Calculations on Hf2BSb [P6_3/mmc, hexagonal] with r²SCAN yield a CIE L* of 79, a CIELAB a* of -4, a b* coordinate in CIELAB colour space of 14 and a CIELAB chroma C* of 14. Calculations on Mg2Ga7 [P-31m] with r²SCAN yield a ρλ product along the least favorable axis of 15.1 ×10⁻¹⁶ Ω m².